## am-InGaZnO₄, O atom (bonded to 1 In and 2 Ga; 2.88 Å from the defect) at interstitial H (charge -1; as H on metal; nearest metals Ga at 1.9 Å, In at 1.9 Å, Ga at 3.2 Å, Ga at 3.2 Å and Ga at 3.4 Å)
DFT-r2SCAN results
remark: not checked against measurements; a learned potential made the glass; usually not the lowest form at this charge; includes a lasting rearrangement of the glass; without the cell's charged background, about 0.2 eV higher per unit of positive charge; with the core hole its sign may differ
initial-state contribution to the O 1s binding energy shift from the average over O atoms in the defect-free film: 0.24 eV
initial-state ΔBE(O 1s) vs. the same atom without the defect: -0.07 eV

## a-InGaZnO (In:Ga:Zn = 3:1:2), O atom (bonded to 2 In and 2 Zn; 2.98 Å from the defect) at interstitial H (charge -1; as H on metal; nearest metals Zn at 1.6 Å, In at 2.1 Å, Zn at 2.6 Å, Zn at 2.7 Å and Zn at 3.1 Å)
DFT-r2SCAN results
remark: not checked against measurements; a learned potential made the glass; usually not the lowest form at this charge; without the cell's charged background, about 0.2 eV higher per unit of positive charge; with the core hole its sign may differ
initial-state contribution to the O 1s binding energy shift from the average over O atoms in the defect-free film: 0.23 eV
initial-state ΔBE(O 1s) vs. the same atom without the defect: 0.10 eV

## a-InGaZnO (In:Ga:Zn = 2:1:1), O atom (bonded to 3 In and 1 Ga; 2.48 Å from the defect) at an O vacancy holding one H (charge -1; as H on metal; the missing O was bonded to 3 In and 1 Zn; nearest metals Ga at 1.6 Å, In at 1.7 Å, In at 2.4 Å, Zn at 3.0 Å and In at 3.6 Å)
DFT-r2SCAN results
remark: not checked against measurements; a learned potential made the glass; metals trap two of the electrons, and in HSE06 such forms are almost never as stable as charge +1; without the cell's charged background, about 0.2 eV higher per unit of positive charge; with the core hole its sign may differ
initial-state contribution to the O 1s binding energy shift from the average over O atoms in the defect-free film: 0.17 eV
initial-state ΔBE(O 1s) vs. the same atom without the defect: 0.35 eV

## a-InGaZnO (In:Ga:Zn = 4:2:3), O atom (bonded to 2 In, 1 Ga and 1 Zn; 2.28 Å from the defect) at an O vacancy (charge 0; the missing O was bonded to 2 In and 2 Ga; nearest metals Ga at 1.5 Å, Ga at 1.9 Å, In at 2.4 Å, In at 2.5 Å and Zn at 3.5 Å)
DFT-r2SCAN results
remark: not checked against measurements; a learned potential made the glass; it may ionize in a larger cell; with the core hole its sign may differ
initial-state contribution to the O 1s binding energy shift from the average over O atoms in the defect-free film: 0.34 eV
initial-state ΔBE(O 1s) vs. the same atom without the defect: 0.21 eV

## a-InGaZnO (In:Ga:Zn = 4:1:1), O atom (bonded to 1 In, 1 Ga and 1 Zn; to 2 In, 1 Ga and 1 Zn without the defect; 2.31 Å from the defect) at an O vacancy (charge +2; the missing O was bonded to 2 In and 2 Ga; nearest metals Ga at 2.2 Å, In at 2.3 Å, In at 2.5 Å, Ga at 2.8 Å and Zn at 3.3 Å)
DFT-r2SCAN results
remark: not checked against measurements; a learned potential made the glass; includes a lasting rearrangement of the glass; without the cell's charged background, about 0.2 eV higher per unit of positive charge; with the core hole its sign may differ
initial-state contribution to the O 1s binding energy shift from the average over O atoms in the defect-free film: -0.20 eV
initial-state ΔBE(O 1s) vs. the same atom without the defect: -0.37 eV

## a-InGaZnO (In:Ga:Zn = 5:1:6), O atom (bonded to 4 Zn; 3.38 Å from the defect) at interstitial H (charge -1; as a hydroxyl; nearest metals Zn at 2.4 Å, Ga at 2.5 Å, Zn at 2.6 Å, In at 2.8 Å and In at 3.0 Å)
DFT-r2SCAN results
remark: not checked against measurements; a learned potential made the glass; it may ionize in a larger cell; metals trap two of the electrons, and in HSE06 such forms are almost never as stable as charge +1; without the cell's charged background, about 0.2 eV higher per unit of positive charge; with the core hole its sign may differ
initial-state contribution to the O 1s binding energy shift from the average over O atoms in the defect-free film: -0.16 eV
initial-state ΔBE(O 1s) vs. the same atom without the defect: 0.00 eV